Computed values

| Compound | Symmetry | Case | experimental value | Method | Remark | Result |
|---|---|---|---|---|---|---|
| RuPS | #14 | nitrogen dopant on a sulfur site | - | HSE06 | further charges may be stable | (+/-) charge transition level above the VBM 0.39 eV; (+/-) charge transition level below the CBM 0.85 eV |
| monoclinic hafnium(IV) oxide | #14 | pair made of a carbon dopant on an oxygen site and a zirconium dopant on a hafnium site | - | PBE0 | C_O–Zr_Hf(+6) has rearranged away from the named sites; C_O–Zr_Hf(+6) may not be converged | (6+/4+) charge transition level above the VBM 2.43 eV |
| DyOF (dysprosium oxide fluoride) | #166 | magnesium dopant on a dysprosium site | - | HSE06 | further charges may be stable; 4f levels left out | (0/-) charge transition level above the VBM 1.01 eV; (0/-) charge transition level below the CBM 5.65 eV |
| w-aluminium nitride | - | manganese dopant on an aluminum site | AlN (P63mc): defect level above the valence band = 2.6 eV (for Mn, deep acceptor, photoionization absorption bands) | HSE06 | - | (2+/+) charge transition level above the VBM 0.71 eV; (2+/+) charge transition level below the CBM 4.89 eV; (+/0) charge transition level above the VBM 1.32 eV; (+/0) charge transition level below the CBM 4.28 eV; (0/-) charge transition level above the VBM 2.30 eV; (0/-) charge transition level below the CBM 3.30 eV |
| Pr5Si2O8(SeO3)3F | #2 | praseodymium vacancy, 2i position, fractional coordinates 0.35, 0.47, 0.26 | - | r²SCAN with HSE06 band edges | further charges may be stable; 4f levels left out | (3+/+) charge transition level above the VBM 0.22 eV; (3+/+) charge transition level below the CBM 5.37 eV; (+/-) charge transition level above the VBM 0.94 eV; (+/-) charge transition level below the CBM 4.64 eV; (2-/3-) charge transition level above the VBM 2.23 eV; (2-/3-) charge transition level below the CBM 3.36 eV |
| ordered Hf0.5Zr0.5O2 | #7 | pair made of an yttrium dopant on a zirconium site and the hydrogen interstitial, ordered alloy structure | - | r²SCAN | - | (+/0) charge transition level above the VBM -0.10 eV; (0/2-) charge transition level above the VBM 3.21 eV |
| trirutile-type lithium hexafluorogermanate | - | arsenic dopant on a germanium site | - | r²SCAN with HSE06 band edges | further charges may be stable | (+/-) charge transition level above the VBM 5.33 eV; (+/-) charge transition level below the CBM 3.48 eV |
| HgInAsSe | #160 | arsenic vacancy | - | HSE06 | - | (3+/2+) charge transition level above the VBM 0.18 eV; (3+/2+) charge transition level below the CBM 0.03 eV; (2+/+) charge transition level above the VBM 0.19 eV; (2+/+) charge transition level below the CBM 0.01 eV |